{"compound": "gas-phase ion-pair formation e⁻ + SiMe3(CH2Ph) → SiMe2(CH2Ph)⁺ (rearranged) + CH3⁻ + e⁻", "method": "PBE0-D3(BJ)//ωB97X-D3(BJ)", "remark": "not checked against measurements", "thermodynamic threshold energy at 0 K [eV]": 9.66}